When substitutional Zr_Hf defect at the (110) 180° domain wall of Pca2_1 Hf0.5Zr0.5O2 (with the tetragonal pattern reversed and the polar layers in register, cations ordered in planes that alternate along c, charge 0, defect at (0, 0, 0) of the non-polar parent's cell, one defect per 74 Å² of wall) is calculated with PBEsol on r2SCAN+rVV10 geometries (remark: not checked against measurements), the defect binding energy at the domain wall, where positive values favour binding is 0.000 eV and the abs(E_domain 1 − E_domain 2) of the defect is 0.000 eV.
When the gas-phase ion-pair formation e⁻ + GaH2(NMe3) → GaH(NMe3)⁺ + H⁻ + e⁻ is calculated with B2GP-PLYP-D3(BJ)//ωB97X-D3(BJ) (remark: not checked against measurements), the 0 K thermochemical threshold energy is 8.02 eV.